Calculated properties

Task: estimate the r2SCAN meta-GGA result for NbTa2Ti2B6 [Cmmm, no. 65].
Answer: electric field gradient Vzz at Ti -1.11 ×10²¹ V/m², titanium electric field gradient (EFG) asymmetry parameter 0.72, Ti quadrupolar coupling constant CQ (absolute value) 6.64 MHz, highest Ti NQR frequency 1.34 MHz, electric field gradient Vzz at Ta 8.58 ×10²¹ V/m² and tantalum electric field gradient (EFG) asymmetry parameter 0.44

Q: What does r2SCAN+U give for CoAs2Te2O10 [P-1, no. 2]?
A: The electric field gradient Vzz at Co is 9.39 ×10²¹ V/m², the cobalt electric field gradient (EFG) asymmetry parameter is 0.44, the Co quadrupolar coupling constant CQ (absolute value) is 95.4 MHz, the highest Co NQR frequency is 20.0 MHz, the electric field gradient Vzz at As is -5.15 ×10²¹ V/m² and the arsenic electric field gradient (EFG) asymmetry parameter is 0.49.

Task: estimate the r2SCAN+rVV10 result for C10H11Cl2NO2 [Pc].
Answer: electric field gradient Vzz at N -2.71 ×10²¹ V/m², nitrogen electric field gradient (EFG) asymmetry parameter 0.10, N quadrupolar coupling constant CQ (absolute value) 1.34 MHz and highest N NQR frequency 1.04 MHz

Task: estimate the r2SCAN meta-GGA result for YMnRuSi2 [I-4m2].
Answer: electric field gradient Vzz at Ru 1.51 ×10²¹ V/m², ruthenium electric field gradient (EFG) asymmetry parameter 0.00, Ru quadrupolar coupling constant CQ (absolute value) 16.7 MHz, highest Ru NQR frequency 5.02 MHz, electric field gradient Vzz at Si 1.62 ×10²¹ V/m² and silicon electric field gradient (EFG) asymmetry parameter 0.29

Task: estimate the r2SCAN meta-GGA result for Sr2Au4Sn3Ge [P-4m2].
Answer: electric field gradient Vzz at Sr 1.40 ×10²¹ V/m², strontium electric field gradient (EFG) asymmetry parameter 0.23, Sr quadrupolar coupling constant CQ (absolute value) 10.3 MHz, highest Sr NQR frequency 1.72 MHz, electric field gradient Vzz at Ge -6.85 ×10²¹ V/m² and germanium electric field gradient (EFG) asymmetry parameter 0.00

Task: estimate the r2SCAN meta-GGA result for ZrTlKF6 [P-31c, no. 163].
Answer: electric field gradient Vzz at K 1.67 ×10²¹ V/m², potassium electric field gradient (EFG) asymmetry parameter 0.00, K quadrupolar coupling constant CQ (absolute value) 2.43 MHz, highest K NQR frequency 1.21 MHz, electric field gradient Vzz at Tl 5.94 ×10²¹ V/m² and thallium electric field gradient (EFG) asymmetry parameter 0.00

Q: What does r2SCAN meta-GGA give for IrYAs [P-62m, no. 189]?
A: The electric field gradient Vzz at Y is 3.31 ×10²¹ V/m² and the yttrium electric field gradient (EFG) asymmetry parameter is 0.22.

Task: estimate the r2SCAN meta-GGA result for Sr3Ca2Pt2 [C2/m].
Answer: electric field gradient Vzz at Ca 1.90 ×10²¹ V/m², calcium electric field gradient (EFG) asymmetry parameter 0.23, Ca quadrupolar coupling constant CQ (absolute value) 1.87 MHz and highest Ca NQR frequency 0.399 MHz

Q: What does r2SCAN meta-GGA give for AlIn3Zn4Ca2 [P-4m2, no. 115]?
A: The electric field gradient Vzz at Ca is 1.14 ×10²¹ V/m², the calcium electric field gradient (EFG) asymmetry parameter is 0.15, the Ca quadrupolar coupling constant CQ (absolute value) is 1.13 MHz, the highest Ca NQR frequency is 0.241 MHz, the electric field gradient Vzz at Al is -1.45 ×10²¹ V/m² and the aluminum electric field gradient (EFG) asymmetry parameter is 0.00.

Q: What does r2SCAN meta-GGA give for ScY2La3 [Cmmm, no. 65]?
A: The electric field gradient Vzz at Y is 1.77 ×10²¹ V/m², the yttrium electric field gradient (EFG) asymmetry parameter is 0.20, the electric field gradient Vzz at Sc is 0.92 ×10²¹ V/m², the scandium electric field gradient (EFG) asymmetry parameter is 0.21, the Sc quadrupolar coupling constant CQ (absolute value) is 4.89 MHz and the highest Sc NQR frequency is 1.04 MHz.

Q: What does r2SCAN meta-GGA give for RhCrV6 [Cmmm, no. 65]?
A: The electric field gradient Vzz at Cr is 3.80 ×10²¹ V/m², the chromium electric field gradient (EFG) asymmetry parameter is 0.22, the Cr quadrupolar coupling constant CQ (absolute value) is 13.8 MHz, the highest Cr NQR frequency is 6.96 MHz, the electric field gradient Vzz at Rh is -2.96 ×10²¹ V/m² and the rhodium electric field gradient (EFG) asymmetry parameter is 0.88.

Task: estimate the r2SCAN meta-GGA result for Zr4CoGe [P4/mcc].
Answer: electric field gradient Vzz at Zr 6.34 ×10²¹ V/m², zirconium electric field gradient (EFG) asymmetry parameter 0.39, Zr quadrupolar coupling constant CQ (absolute value) 27.0 MHz, highest Zr NQR frequency 7.86 MHz, electric field gradient Vzz at Co -2.43 ×10²¹ V/m² and cobalt electric field gradient (EFG) asymmetry parameter 0.00